Simulation summary

With LDA, we obtain for tetragonal magnesium boron nitride (Mg3BN3) (space group P4/mmm, no. 123) a shear modulus (VRH average) of 53.15 GPa, a VRH-averaged elastic modulus E of 140.1 GPa, a total-energy difference E − E_P63/mmc of 22.36 meV/atom, a ν_VRH of 0.318 and an isotropic aggregate V_P of 8.293 km/s.

With MACE-MPA-0 (machine-learned potential), we obtain for monoclinic AuGeAs2 (space group C2/m, no. 12) a shear modulus (VRH average) of 24.95 GPa, a VRH-averaged elastic modulus E of 65.15 GPa, a ν_VRH of 0.305, an isotropic aggregate V_P of 3.280 km/s, a v_t (polycrystal) of 1.736 km/s and an elastic Debye temperature θ_D of 209.3 K.

With SevenNet-l3i5 (machine-learned potential), we obtain for cubic BeZnB (space group F-43m, no. 216) a shear modulus (VRH average) of 51.80 GPa, a VRH-averaged elastic modulus E of 137.9 GPa, an elastic modulus C11 of 208.8 GPa, an elastic modulus C12 of 99.36 GPa, an elastic modulus C44 of 49.93 GPa and a ν_VRH of 0.331.

Calculations on tetragonal MnPtNi2N (space group P4/mmm, no. 123) with r2SCAN (remark: doubtful) yield a shear modulus (VRH average) of 88.63 GPa, a VRH-averaged elastic modulus E of 232.6 GPa, an elastic modulus C11 of 343.9 GPa, an elastic modulus C12 of 138.6 GPa, an elastic modulus C13 of 132.9 GPa and an elastic modulus C33 of 363.5 GPa.